According to DFT (PBEsol), NiCoS2 (P-3m1) has a N(E) within ~0.2 eV of EF of 0.863 states/eV per atom and a mean Fermi speed of 3.087 10⁵ m/s. According to DFT (PBEsol), Ni₃Pb₂Se₂ shandite has a N(E) within ~0.2 eV of EF of 0.554 states/eV per atom. According to DFT-LDA, As1 P1 S6 Ta2 (Cm, monoclinic) has a N(E) within ~0.2 eV of EF of 0.532 states/eV per atom. At the DFT (PBE) level, Ge1 Pd3 Sn2 (R-3m, rhombohedral) shows a N(E) within ~0.2 eV of EF of 0.407 states/eV per atom. According to DFT (PBEsol), Co1 Se1 (P6₃/mmc, hexagonal) (pressurized to 3 GPa) has a N(E) within ~0.2 eV of EF of 0.901 states/eV per atom and a mean Fermi speed of 3.604 10⁵ m/s. According to DFT (PBEsol), Au3Cu (Pm-3m) (-1% uniaxial strain along [001]) (remark: doubtful) has a N(E) within ~0.2 eV of EF of 0.315 states/eV per atom. According to LAK, Ag1 Au3 In1 (P3m1, trigonal) (+1% equibiaxial strain in (0001)) has a N(E) within ~0.2 eV of EF of 0.298 states/eV per atom. According to r2SCAN meta-GGA, a 2D sheet of S6 Sn1 Ta1 Ti1 has a N(E) within ~0.2 eV of EF of 0.196 states/eV per atom. According to PBE+D3(BJ), Se (Pm-3m, cubic) has a N(E) within ~0.2 eV of EF of 0.479 states/eV per atom, a mean Fermi speed of 16.35 10⁵ m/s and a ΔE relative to P3121 of 105.0 meV/atom. According to r2SCAN meta-GGA, Fe1 Sb2 Sc3 Y3 (Amm2, orthorhombic) has a N(E) within ~0.2 eV of EF of 0.927 states/eV per atom. According to LDA (VWN), a sheet of MoReS4 (-0.75% biaxial strain in its plane) has a N(E) within ~0.2 eV of EF of 0.525 states/eV per atom. At the r2SCAN+rVV10 level, Au5 Cu1 Sn2 (Pmm2, orthorhombic) shows a N(E) within ~0.2 eV of EF of 0.279 states/eV per atom. According to DFT (PBE), Bi1 O6 Pb2 Ta1 (P4/mmm, tetragonal) has a N(E) within ~0.2 eV of EF of 0.165 states/eV per atom. At the DFT (PBEsol) level, Co1 Cu1 (Pm-3m, cubic) (lattice parameters set to CoPd values) shows a N(E) within ~0.2 eV of EF of 1.214 states/eV per atom, a mean Fermi speed of 2.646 10⁵ m/s, a spin polarisation of the electronic states near the Fermi level of -72.46 % and a largest single-site spin moment (m_max) of 1.671 Bohr magnetons. According to DFT-LDA, Pt3 Se5 Te1 (P3m1, trigonal) (+2.4% equibiaxial strain in (0001)) (remark: doubtful) has a N(E) within ~0.2 eV of EF of 0.365 states/eV per atom. At the WC level, CsCl-type LuIr ((001) in-plane biaxial strain of +1%, no out-of-plane cell relaxation) (remark: doubtful) shows a N(E) within ~0.2 eV of EF of 0.232 states/eV per atom and a mean Fermi speed of 2.360 10⁵ m/s. According to r2SCAN meta-GGA, Hf1 Nb1 O4 (P-4m2, tetragonal) has a N(E) within ~0.2 eV of EF of 0.653 states/eV per atom. According to DFT (PBEsol), Ge1 Pd2 Pt2 Si3 (Pm, monoclinic) (-1% equibiaxial strain in (001)) has a N(E) within ~0.2 eV of EF of 0.248 states/eV per atom, a strain energy per atom of 2.335 meV/atom and a mean biaxial stress (tension positive) of -2.502 GPa. According to r2SCAN+SOC, C2 Mo1 Si1 (P3m1, trigonal) ((10-10) in-plane biaxial strain of +3%, no out-of-plane cell relaxation) (remark: doubtful: the average over energy may be far from the value at the Fermi level itself, and can even change the other way) has a N(E) within ~0.2 eV of EF of 0.294 states/eV per atom. According to DFT (PBE), Hf4NbN5 (I4/mmm) (-2.4% biaxial strain in the (100) plane) (remark: doubtful) has a N(E) within ~0.2 eV of EF of 0.335 states/eV per atom. At the PW91 level, Sn2CdZnO4 (P4/mmm) shows a N(E) within ~0.2 eV of EF of 0.172 states/eV per atom. At the revPBE level, Cu3 Ir3 Ta2 (P-4m2, tetragonal) (pressurized to 15 GPa) shows a N(E) within ~0.2 eV of EF of 0.697 states/eV per atom. According to AM05, Cu2HgPbTe4 (I-42m) has a N(E) within ~0.2 eV of EF of 0.300 states/eV per atom. According to DFT (PBEsol), C4 Ge1 Pb5 (R3m, rhombohedral) has a N(E) within ~0.2 eV of EF of 0.180 states/eV per atom. According to DFT (PBEsol), a 2D sheet of Hf3 Se8 Ta1 has a N(E) within ~0.2 eV of EF of 0.335 states/eV per atom. At the r2SCAN+rVV10 level, Hf1 Se4 Zr1 (R-3m, rhombohedral) shows a N(E) within ~0.2 eV of EF of 0.232 states/eV per atom. According to DFT (PBE), Co1 Ru4 (R-3m, rhombohedral) (+2.4% equibiaxial strain in (0001)) has a N(E) within ~0.2 eV of EF of 1.345 states/eV per atom, a spin polarisation of the electronic states near the Fermi level of -9.10 %, a largest single-site spin moment (m_max) of 1.591 Bohr magnetons, a strain energy per atom of 28.19 meV/atom and a mean biaxial stress (tension positive) of 13.24 GPa. According to DFT-LDA, BiPbO2 (P63/mmc) has a N(E) within ~0.2 eV of EF of 0.486 states/eV per atom. At the r2SCAN meta-GGA level, Lu1 Sn6 Y1 (P4/mmm, tetragonal) shows a N(E) within ~0.2 eV of EF of 0.480 states/eV per atom. At the rev-vdW-DF2 level, Ga1 Ge2 Sb1 Te5 (P3m1, trigonal) (+0.75% equibiaxial strain in (0001)) shows a N(E) within ~0.2 eV of EF of 0.279 states/eV per atom, a strain energy per atom of 0.583 meV/atom and a mean biaxial stress (tension positive) of 0.483 GPa. According to DFT (PBEsol), A15 V₃Ir (Pm-3n, cubic) has a N(E) within ~0.2 eV of EF of 0.668 states/eV per atom. At the PBE+D3(BJ) level, Mo2 Nb1 S3 Se3 (P3m1, trigonal) (+0.75% equibiaxial strain in (0001)) shows a N(E) within ~0.2 eV of EF of 0.288 states/eV per atom.